With scalar-relativistic CCSD(T), we obtain for a pair of neutral Cr and Zn atoms in vacuum (lowest-lying state found, central collision (b = 0), energy in the centre-of-mass frame) (remark: not checked against measurements) a distance of closest approach (at 1 eV) of 2.049 Å, a distance of closest approach (at 3 eV) of 1.828 Å, a distance of closest approach (at 10 eV) of 1.535 Å, a distance of closest approach (at 100 eV) of 0.974 Å, a distance of closest approach (at 300 eV) of 0.735 Å and a distance of closest approach (at 1000 eV) of 0.525 Å. With transition-state theory on r2SCAN+rVV10, we obtain for the reaction O-H* + HfCp2Cl2 → O-Hf(C5H5)2Cl* + HCl (HfCp2Cl2 = dichlorobis(cyclopentadienyl)hafnium) on methylated a-SiO2 (SiOCH model) with 2.8 Si-CH3 and 1.4 OH per nm² (10 Pa gas pressure, 1.45 nm² cell) (remark: not checked against measurements; one patch of a glass that a learned potential made; the slab may have a lower form) a Arrhenius activation energy of desorption of the gaseous product (250 °C) of 0.37 eV, a log10 of the prefactor of desorption of the gaseous product in s⁻¹ (250 °C) of 15.3 and a log10 of the rate constant of desorption of the gaseous product in s⁻¹ (250 °C) of 11.7. With ωB97M-V//ωB97X-D3(BJ), we obtain for the gas-phase dissociation TiCp(NH2)⁻ → TiCp⁻ + NH2 (remark: not checked against measurements; a ground state's spin is unsure; spin-contaminated; more diffuse functions might bind the anion more; the ion is at best metastable) a dissociation energy at 0 K of 3.74 eV. Calculations on a surface Ru atom (bonded to H, 6 Al and 4 Ru, and to C and Pt of the adsorbate; 0.2 Å above the adsorbate-free surface's top heavy atom) beside reacted Pt(MeCp)Me3 (split into C8H12Pt (on Al and Ru), CH3 (on Al and Ru) and H (on Ru)) on bare, unpassivated (110) RuAl (adsorbate coverage of 1.00 per nm²) with r2SCAN ΔSCF on r2SCAN+rVV10 geometries (remark: its lab check passed, but had no case like this; other products may be lower) yield a core-level Ru 3d5/2 binding-energy shift (relative to the substrate's own line) of 0.61 eV, an initial-state part of the Ru 3d5/2 shift (relative to the substrate's own line) of 0.63 eV and a final-state (screening) part of the Ru 3d5/2 shift (relative to the substrate's own line) of -0.02 eV.